InAlSe2 (I4/mcm) was studied in r²SCAN+rVV10, where its density equals 4.91 g/cm³, its E_compound − E_competing phases equals 50 meV atom⁻¹ and its cohesive energy Ec equals 3.73 eV/atom.